added oxygen atom in amorphous Cu50Ta50, single supercell, lowest-energy position, d(Ta) = 2.02, 2.05, 2.09, 2.11 Å by DFT (r2SCAN) (remark: a learned potential made the glass) -> Bader charge on O -1.30 e, partial atomic volume Ω_O (rough estimate) 7.4 Å3, Δr_max over all host atoms (found for Ta) 0.33 Å
monoclinic zirconia, substitutional Ga impurity at the Zr site paired with a substitutional Ge impurity at the Zr site, charge -3, atom: O with 1 Ga at 1.93 Å and 2 Zr at 2.13 to 2.16 Å, 1.9 Å from the defect by DFT (r2SCAN) -> net Bader charge on O in the ground state -1.29 e, shift in the QTAIM atomic charge of O from its value in the defect-free crystal 0.07 e
Si (silicon) (No. 194), O-on-Si substitutional defect at the (0001)-plane I3 (T2) SF, charge state 0 by r²SCAN (VASP) -> Bader charge of O at the site nearest the fault plane -1.7 e, closest oxygen–silicon contact at the position nearest the plane of the fault 1.692 Å, distance of the O atom from its nominal position when occupying the site nearest the fault plane 1.07 Å, Q_Bader(O), far from the fault -1.7 e, shortest nearest-neighbour distance d(O–Si) at a site remote from the fault 1.691 Å, off-center displacement of O far from the fault 1.00 Å
hydroxylated monoclinic HfO2(-111), with 2.3 terminal OH and 2.3 bridging OH per nm², O atom (in C4FeO4; bonded to C, and to Hf of the surface; one of 2 alike) of the adsorbed product of the step Fe(CO)5 → Fe(CO)4* + CO, coverage 0.76 per nm² by r²SCAN on r²SCAN+rVV10 geometries (remark: the product may have lower forms; less sure, as electrons probably drifted into a level that the hole pulls down) -> Bader atomic charge q(O) in the core-hole final state, hole charge counted -0.74 e, Bader electrons gained by the adsorbate upon core-hole creation (overestimates the charge transfer) 0.17